Task: estimate the DFT (PBE) result for intermetallic Mo3Fe3Ga2 (R-3m).
Answer: magnetic moment 0.4 μB/atom